Simulation summary

Calculations on Li3BiTe3 (R3c) with r2SCAN+rVV10 yield a cell volume per atom of 28 Å^3/atom.